Simulation summary

r²SCAN gives Lu replacing Sr (LuSr) in SrMg₅Bi₄ (P-3m1) (1 in 4) a cell parameter a of 4.744 angstrom, a unit-cell edge length c of 15.20 angstrom, an average nearest-neighbor distance at the 6-coordinate dopant site of 3.253 angstrom and a relative change in volume per atom of -1.244 %.
SevenNet-l3i5 (machine-learned potential) gives As substituting for Sn in SnSi7 (I-42m) (1 in 4) a substitution energy E_sub of -0.08 eV.